Simulation summary

FeAl$_{6}$(001) on InGaN$_{2}$(010) [wurtzite (10-10)] by r2SCAN+rVV10 (remark: this method failed a lab check: work of separation) => interface separation energy 2.47 J m⁻²
Th(100) on SrMoO$_{4}$(001) by r2SCAN+rVV10 (remark: this method failed a lab check: work of separation) => interface separation energy 1.35 J m⁻²
Pnma NaMgF3(001) on Fm-3m PbSe(110) by r2SCAN+rVV10 => interface separation energy 0.35 J m⁻², closest atomic contact across the interface 2.77 Å, interface dipole (ID) -0.06 eV
monoclinic MoO$_{2}$(10$\bar{1}$) on HfO$_{2}$(011) [Pbca] by r2SCAN+rVV10 (remark: this method failed a lab check: work of separation) => interface separation energy 1.89 J m⁻²